Calculated properties

| Compound | Case | Theory | Remark | Defect concentration at which κ<sub>latt</sub>(300 K) is 10% below its defect-free value [cm⁻³] | Defect concentration at which κ<sub>latt</sub>(300 K) is 50% below its defect-free value [cm⁻³] |
|---|---|---|---|---|---|
| gallium arsenide (GaAs) | O<sub>As</sub> defect, off-centre O configuration with q = -1, phonon–electron scattering omitted | r2SCAN + T-matrix and Boltzmann transport | this method missed its lab check on dopants that give free carriers; the defect's scattering is probably a little low; rough, as a distortion around the defect is nearly unstable | 2.4e+18 | 4.1e+19 |
| 3C-silicon carbide | Sr<sub>C</sub> defect, q = +4, no scattering by free electrons or holes | r2SCAN + T-matrix and Boltzmann transport | this method missed its lab check on dopants that give free carriers; the defect's scattering is probably a little low; rough, as an atom is too loosely held to be harmonic | 2.4e+18 | 3.8e+19 |